{"formula": "cubic Y2O3", "sg": "Ia-3", "case": "Zr on Y's site next to a vacancy of Y, charge -1, spin 1/2, on the Y site with 6 O at a mean 2.28 Å and the Y site with 6 O at a mean 2.28 Å, about C1 symmetry, nucleus: O with 4 Y at 2.26 to 2.32 Å, 2.79 Å from the atom with the most spin", "xc": "HSE", "remark": "this charge is never the stable one", "net p spin on the atom (in its PAW sphere) [electrons]": 0.037}
{"formula": "rutile GeO2", "sg": "P42/mnm", "case": "Cu on Ge's site, charge +1, spin 2, about C2v symmetry, nucleus: O with 3 Ge at 1.86 to 1.93 Å, 4.45 Å from the atom with the most spin, mean of 4 alike", "xc": "HSE", "net p spin on the atom (in its PAW sphere) [electrons]": 0.024}
{"formula": "theta-aluminum(III) oxide", "case": "Mg-vacancy pair (Mg(Al)–V(O)), charge 0, spin 1/2, on the O site with 3 Al at a mean 1.83 Å and the Al site with 6 O at a mean 1.93 Å, about C1 symmetry, nucleus: O with 4 Al at 1.78 to 1.99 Å, 1.78 Å from the atom with the most spin", "xc": "HSE", "remark": "this charge is never the stable one", "net p spin on the atom (in its PAW sphere) [electrons]": 0.015}
{"formula": "2H-aluminium nitride", "case": "Mg-Zn pair (Mg(Al)–Zn(Al)), charge +1, spin 3/2, about C1 symmetry, nucleus: N with 3 Al at 1.88 to 1.92 Å and 1 Zn at 2.02 Å, 6.11 Å from the atom with the most spin", "xc": "HSE", "remark": "the ground state is unsure", "net p spin on the atom (in its PAW sphere) [electrons]": 0.290}
{"formula": "hexagonal boron nitride", "case": "B-site Mg, at the measured lattice, charge 0, spin 1/2, about C1 symmetry, nucleus: N with 2 B at 1.39 to 1.41 Å and 1 Mg at 1.93 Å, 2.72 Å from the atom with the most spin", "xc": "HSE", "net p spin on the atom (in its PAW sphere) [electrons]": 0.134}
{"formula": "monoclinic hafnium(IV) oxide", "case": "La-N pair (La(Hf)–N(O)), charge -1, spin 1/2, on the O site with 4 Hf at a mean 2.20 Å, about C1 symmetry, nucleus: O with 3 Hf at 2.05 to 2.15 Å, 2.79 Å from the atom with the most spin", "xc": "HSE", "remark": "this charge is never the stable one", "net p spin on the atom (in its PAW sphere) [electrons]": 0.027}
{"formula": "hafnon (hafnium(IV) silicate)", "case": "N-Si pair (N(O)–Si(Hf)), charge -2, spin 1/2, about C1 symmetry, nucleus: O with 2 Si at 1.65 to 1.79 Å and 1 Hf at 2.22 Å, 1.79 Å from the atom with the most spin", "xc": "HSE", "net p spin on the atom (in its PAW sphere) [electrons]": 0.027}
{"formula": "A-type lanthanum sesquioxide", "case": "N-Zr pair (N(O)–Zr(La)), charge +3, spin 1/2, on the O site with 4 La at a mean 2.39 Å, about C1 symmetry, nucleus: N with 1 O at 1.36 Å, 1 Zr at 2.25 Å and 3 La at 2.57 to 3.26 Å, part of the defect and with the most spin", "xc": "HSE", "net p spin on the atom (in its PAW sphere) [electrons]": 0.438}
{"formula": "hafnium zirconate", "sg": "Pc, No. 7", "case": "Ga-N pair (Ga(Hf)–N(O)), polar orthorhombic phase, Hf and Zr in alternate (001) planes, charge +1, spin 1/2, on the O site with 2 Hf and 1 Zr at a mean 2.11 Å, about C1 symmetry, nucleus: N with 1 O at 1.38 Å, 1 Ga at 1.92 Å and 1 Zr at 2.40 Å, part of the defect and with the most spin", "xc": "HSE", "net p spin on the atom (in its PAW sphere) [electrons]": 0.540}
{"formula": "monoclinic zirconium(IV) oxide", "sg": "P21/c, No. 14", "case": "C-Mg pair (C(O)–Mg(Zr)), charge -1, spin 1/2, on the O site with 3 Zr at a mean 2.09 Å, about C1 symmetry, nucleus: O with 4 Zr at 2.15 to 2.29 Å, 4.77 Å from the atom with the most spin", "xc": "HSE", "remark": "this charge is never the stable one", "net p spin on the atom (in its PAW sphere) [electrons]": 0.005}
{"formula": "sinoite (disilicon dinitride oxide)", "case": "F-O pair (F(O)–O(N)), charge +1, spin 1/2, about C1 symmetry, nucleus: N with 3 Si at 1.71 to 1.74 Å, 1.71 Å from the atom with the most spin", "xc": "HSE", "remark": "this charge is never the stable one", "net p spin on the atom (in its PAW sphere) [electrons]": 0.026}
{"formula": "α-quartz SiO2", "sg": "P3221", "case": "Ga on Si's site next to S on O's site, charge +2, spin 1/2, about C1 symmetry, nucleus: O with 1 Si at 1.62 Å and 1 Ga at 1.75 Å, 2.78 Å from the atom with the most spin", "xc": "HSE", "net p spin on the atom (in its PAW sphere) [electrons]": 0.030}
{"formula": "B1 magnesium monoxide", "case": "Ga-N pair (Ga(Mg)–N(O)), charge +1, spin 1/2, about C2v symmetry, nucleus: O with 6 Mg at 2.10 to 2.14 Å, 2.92 Å from the atom with the most spin, mean of 2 alike", "xc": "HSE", "net p spin on the atom (in its PAW sphere) [electrons]": 0.042}
{"formula": "wurtzite GaN", "sg": "P63mc", "case": "Cd on Ga's site next to Mg on Ga's site, charge 0, spin 1, about Cs symmetry, nucleus: N with 2 Ga at 1.92 Å, 1 Mg at 2.06 Å and 1 Cd at 2.21 Å, with the most spin", "xc": "HSE", "net p spin on the atom (in its PAW sphere) [electrons]": 0.439}
{"formula": "β-gallium sesquioxide", "sg": "C2/m, No. 12", "case": "Fe-In pair (Fe(Ga)–In(Ga)), charge 0, spin 5/2, on the Ga site with 6 O at a mean 2.00 Å and the Ga site with 6 O at a mean 2.00 Å, about C1 symmetry, nucleus: O with 2 Ga at 1.84 Å and 1 Fe at 1.97 Å, 1.97 Å from the atom with the most spin", "xc": "HSE", "net p spin on the atom (in its PAW sphere) [electrons]": 0.079}
{"formula": "rutile TiO2", "sg": "P42/mnm", "case": "Rh on Ti's site, charge +2, spin 3/2, about C2 symmetry, nucleus: O with 1 Rh at 1.82 Å and 2 Ti at 2.19 to 2.20 Å, 1.82 Å from the atom with the most spin, mean of 2 alike", "xc": "HSE", "remark": "the ground state is unsure", "net p spin on the atom (in its PAW sphere) [electrons]": 0.527}